Computed values

formula  space group  system  functional  result
SrAl₂O₄  #11  (102) slab  DFT (r2SCAN)  surface formation energy 1.2 J/m^2
CsSbO3  R-3  -  r²SCAN with the gap of HSE06, with independent particles  imaginary part of the film's refractive index at 365 nm 0.00; thin-film refractive index (n) at λ = 365 nm 1.85